When LiNbO3-type zinc metagermanate (-2.4% biaxial strain parallel to (11-20)) is calculated with HSE06+BSE, the optical reflectivity at a wavelength of 589 nm is 11.86 % and the refractive index n (λ = 589 nm) is 2.051.

When SbTeSe3 (P21/m) is calculated with PBEsol+D3, the optical reflectivity at a wavelength of 589 nm is 42.19 %, the refractive index n (λ = 589 nm) is 2.947, the 589 nm extinction coefficient is 2.194, the refractive index n (λ = 193 nm) is 1.128 and the 193 nm extinction coefficient is 1.515.

When CuRhTi4 (Cmmm) is calculated with DFT (PBEsol), the optical reflectivity at a wavelength of 589 nm is 64.72 %, the refractive index n (λ = 589 nm) is 3.251, the 589 nm extinction coefficient is 4.334, the refractive index n (λ = 193 nm) is 1.011 and the 193 nm extinction coefficient is 2.411.

We ran DFT (r2SCAN) on Sn3Pd4Hf (R-3m) and found that its optical reflectivity at a wavelength of 589 nm is 49.55 %, its refractive index n (λ = 589 nm) is 3.550, its 589 nm extinction coefficient is 2.728 and its 193 nm extinction coefficient is 2.323.

We ran DFT (PBEsol) on TiAg6Al (Pmm2) and found that its optical reflectivity at a wavelength of 589 nm is 65.82 %, its 589 nm extinction coefficient is 4.583 and its 193 nm extinction coefficient is 1.719.

We ran optPBE-vdW on PdGeS (Pca21) and found that its optical reflectivity at a wavelength of 589 nm is 56.15 %, its refractive index n (λ = 589 nm) is 4.400, its 589 nm extinction coefficient is 3.313, its refractive index n (λ = 193 nm) is 1.376 and its 193 nm extinction coefficient is 1.563.

We ran DFT (r2SCAN) on ordered Ba1.5Sr0.5NiAsO6 (P-4m2) (remark: doubtful: two programs disagree under PBEsol) and found that its optical reflectivity at a wavelength of 589 nm is 43.98 %.

When Cs3H2F (I4/mmm) is calculated with GW (G0W0 from PBEsol), the optical reflectivity at a wavelength of 589 nm is 5.412 %, the refractive index n (λ = 589 nm) is 1.606, the 589 nm extinction coefficient is 0.000, the refractive index n (λ = 193 nm) is 1.702 and the 193 nm extinction coefficient is 0.389.

We ran DFT (PBEsol) on Ni2PdB (Cmcm) (-0.5% biaxial strain parallel to (001)) and found that its optical reflectivity at a wavelength of 589 nm is 63.77 %, its refractive index n (λ = 589 nm) is 2.175, its 589 nm extinction coefficient is 3.732, its refractive index n (λ = 193 nm) is 1.536 and its 193 nm extinction coefficient is 1.777.

When Al2B6N5P3 (P3m1) (uniaxial strain ε = +2% along [1-100]) is calculated with DFT (PBEsol), the optical reflectivity at a wavelength of 589 nm is 23.85 %, the refractive index n (λ = 589 nm) is 2.908, the 589 nm extinction coefficient is 0.046, the refractive index n (λ = 193 nm) is 3.062 and the 193 nm extinction coefficient is 1.598.

When Al3TaTi2 (Cmmm) (uniaxial strain ε = -1.2% along [100]) is calculated with DFT (PBEsol), the optical reflectivity at a wavelength of 589 nm is 52.14 %, the refractive index n (λ = 589 nm) is 3.106, the 589 nm extinction coefficient is 3.017, the refractive index n (λ = 193 nm) is 1.967 and the 193 nm extinction coefficient is 2.776.

We ran DFT (r2SCAN) on Hf3GeO (Cmcm) (uniaxial strain ε = -2.4% along [100]) and found that its optical reflectivity at a wavelength of 589 nm is 49.18 %, its refractive index n (λ = 589 nm) is 3.112, its 589 nm extinction coefficient is 2.755, its refractive index n (λ = 193 nm) is 1.876 and its 193 nm extinction coefficient is 1.842.

When Mn5Co (P-62m) (+3% shear strain between [0001] and [11-20]) is calculated with DFT (r2SCAN), the optical reflectivity at a wavelength of 589 nm is 71.71 %, the refractive index n (λ = 589 nm) is 4.952, the 589 nm extinction coefficient is 5.881, the refractive index n (λ = 193 nm) is 0.690 and the 193 nm extinction coefficient is 2.125.

When SnInAu6 (P-6m2) is calculated with DFT (LDA), the optical reflectivity at a wavelength of 589 nm is 64.07 %, the refractive index n (λ = 589 nm) is 1.887, the 589 nm extinction coefficient is 3.559, the refractive index n (λ = 193 nm) is 1.417 and the 193 nm extinction coefficient is 1.851.

We ran DFT (r2SCAN) on Sb2S2Se (Immm) and found that its optical reflectivity at a wavelength of 589 nm is 56.86 %, its refractive index n (λ = 589 nm) is 4.804, its 589 nm extinction coefficient is 3.295, its refractive index n (λ = 193 nm) is 1.015 and its 193 nm extinction coefficient is 1.411.

When AlIn2P3 (C2/m) (+2.25% biaxial strain parallel to (001)) is calculated with r2SCAN+rVV10, the optical reflectivity at a wavelength of 589 nm is 51.19 %, the refractive index n (λ = 589 nm) is 3.941, the 589 nm extinction coefficient is 2.808, the refractive index n (λ = 193 nm) is 1.069 and the 193 nm extinction coefficient is 2.478.